DFT results

Crystal	Symmetry	Theory	Paramagnet's gap by DMFT [eV]	Largest instantaneous local moment along one axis by DMFT [μB]	Paramagnet's largest lasting local moment along one axis by DMFT [μB]
GaCo₄Fe₇	P1̄	r²SCAN+DMFT at 600 K with a fixed double counting, paramagnetic	0.0	2.57	2.22